Simulation summary

With DFT-LDA, we obtain for wz-Al₀.₇₅Sc₀.₂₅N with a cation-site Y concentration of 16.7% ((0001) film, ε_xx = ε_yy = +2%, single SQS cell (Al₂₈Sc₁₂Y₈N₄₈)) (remark: not checked against measurements) a longitudinal bulk acoustic wave velocity along the c axis, open circuit of 7.75 km s⁻¹.